Calculated properties

We ran DFT-r2SCAN on tetragonal BeRh5Sc2B2 [P4/mbm, tetragonal] and found that its density is 8.43 g/cm^3, its E_compound − E_competing phases is -58 meV atom⁻¹, its atomization energy per atom is 6.03 eV atom⁻¹ and its density of states at the Fermi level is 0.39 per eV per atom.
We ran DFT-r2SCAN on triclinic Ni2Co13 [P-1, triclinic] and found that its density is 8.93 g/cm^3, its E_compound − E_competing phases is 22 meV atom⁻¹, its atomization energy per atom is 4.71 eV atom⁻¹ and its density of states at the Fermi level is 0.89 per eV per atom.
We ran r2SCAN+rVV10 on rhombohedral Cu3K3As2 [R-3m, rhombohedral] and found that its density is 3.99 g/cm^3, its E_compound − E_competing phases is -6 meV atom⁻¹ and its atomization energy per atom is 3.04 eV atom⁻¹.
When orthorhombic NH4CaCl3 [Pmc21, orthorhombic] is calculated with DFT-r2SCAN, the density is 1.84 g/cm^3, the E_compound − E_competing phases is -8 meV atom⁻¹ and the atomization energy per atom is 3.60 eV atom⁻¹.